Computed values

When the reaction O-H* + RuCpEt(CO)2 → O-Ru(C5H5)(CO)2* + C2H6 (RuCpEt(CO)2 = dicarbonyl(cyclopentadienyl)(ethyl)ruthenium) at a full inhibitor layer of acetic acid (bound by AcOH + OH* → C2H3O2* + H2O; 0.7 per nm²) on methylated amorphous SiO2 (a model of SiOCH), with 2.8 Si-CH3 and 1.4 OH per nm² (1.45 nm² cell, gas at 10 Pa) is calculated with transition-state theory on ωB97M-V//r2SCAN+rVV10 (remark: not checked against measurements; one patch of a glass that a learned potential made; the slab may have a lower form; with estimated vibrations), the base-10 logarithm of the unimolecular rate constant from the adsorbed state in s⁻¹ at 250 °C is -8.2.